Computed values

Compound, Symmetry, System, Method, Remark, Electron band mass [mₑ]
KCdPS₄, "I-4, No. 82", -, TASK, -, 2.50
GeCl₃F₃Si, "C2/m, No. 12", -, r²SCAN+D3(BJ), -, 0.86
CH₃F, "P2₁/c, No. 14", at 4 GPa, HSE06+D3(BJ), "doubtful: the cells may differ in a second way, such as a distortion that only some of them made, so their differences needn't come from the stated change", 0.92
Pt₅PdS₁₂, "C2/m, No. 12", -, HSE06+D3(BJ), -, 0.34
C₇H₅NS₅, "P-1, No. 2", -, r²SCAN+D3(BJ), "doubtful: the cells may differ in a second way, such as a distortion that only some of them made, so their differences needn't come from the stated change", 1.55
La₂WO₆, "Pmn2₁, No. 31", -2.25% biaxial strain in the (001) plane, r²SCAN+rVV10, -, 1.45
Sb₄Ta₂O₁₁, "P-1, No. 2", -, GGA-PBEsol, doubtful, 1.09
C₁₀H₁₄O₄Pd, "P-1, No. 2", -, r²SCAN+rVV10+SOC, doubtful, 6.06